First-principles data

We ran DFT (r2SCAN) on Mo4Al3 (space group I4/mmm) and found that its R at λ = 450 nm is 56 %, its R at λ = 550 nm is 50 %, its R at λ = 633 nm is 51 % and its R at λ = 650 nm is 50 %.
We ran DFT (r2SCAN) on Co₃Al₂Si (space group P4/mmm) and found that its unscreened Drude ħω_p is 4.93 eV, its smallest principal value of unscreened ħω_p is 4.61 eV, its solar absorptivity of the opaque material is 49 %, its luminous transmittance of a 10 nm thick film is 35 % and its average interband ε₂ between 800 and 2500 nm is 14.